Calculated properties

According to r²SCAN, an O atom (bonded to 2 In and 1 Zn at 1.99 to 2.11 Å) in low-density amorphous structure of InGaZnO₄ at 5.24 grams per cubic centimetre (quenched structure 3, no defects) (remark: such values missed their lab check; a learned potential made the glass) has a nuclear quadrupole coupling constant C_Q of ¹⁷O of 3.42 MHz and an electric field gradient asymmetry parameter of 0.67.